Simulation summary

- clean amorphous Al$_2$O$_3$, surface Al atom (bonded to 3 O, and to Cl of the adsorbate; 0.2 Å below the adsorbate-free surface's top heavy atom) beside intact adsorbed SiMe3Cl, coverage 0.90 × 10¹⁴ cm⁻²: PBEsol ΔSCF on r²SCAN+rVV10 geometries (remark: its lab check passed, but had no case like this; one small patch, and a learned potential made the glass; its calibration, in a metal, may not carry over; at best metastable, as a reacted form is lower) Al 2p3/2 binding energy (referenced to the vacuum level of the adsorbate-free surface, calibrated to one measured line) 79.42 eV